{"formula": "C2/m CuAl(001)/Fm-3m Li2O(111) stack", "xc": "r²SCAN+rVV10", "remark": "this method failed a lab check: work of separation", "ideal work of separation [J/m^2]": 0.913}
{"formula": "Fm-3m LiI(100)/P-6m2 InSe(0001) stack", "xc": "r²SCAN+rVV10 with HSE06 band edges", "hole barrier from LiI into InSe [eV]": -0.553, "electron barrier from InSe into LiI [eV]": 3.31}
{"formula": "L12 AlCu3", "xc": "r²SCAN", "V/N [Å^3/atom]": 12.1}
{"formula": "R3m MoS2(0001)/F-43m GaP(110) stack", "xc": "r²SCAN+rVV10", "ideal work of separation [J/m^2]": 0.271, "minimum atom–atom distance between film and substrate [Å]": 3.37, "interface dipole barrier [eV]": 0.0793}
{"formula": "P212121 ZnO2H2(010)/P63/mmc MoSe2(0001) stack", "xc": "r²SCAN+rVV10 with HSE06 band edges", "hole barrier from ZnO2H2 into MoSe2 [eV]": -2.21, "electron barrier from MoSe2 into ZnO2H2 [eV]": 1.31}
{"formula": "junction between BiScO3 and LaScO3 on BiScO3(001)", "xc": "a dielectric-dependent hybrid + spin-orbit coupling", "remark": "this method failed a lab check: barrier for electrons", "electron barrier from BiScO3 into LaScO3 [eV]": 1.82}
{"formula": "Fe4YSi2", "sg": "Pnnm", "case": "treated as non-magnetic", "xc": "r²SCAN", "V/N [Å^3/atom]": 12.9}
{"formula": "Cmc21 K2Se3(100)/P-3m1 La2O2S(01-11) stack", "xc": "r²SCAN+rVV10 with HSE06 band edges", "hole barrier from K2Se3 into La2O2S [eV]": 0.581, "electron barrier from La2O2S into K2Se3 [eV]": -2.02}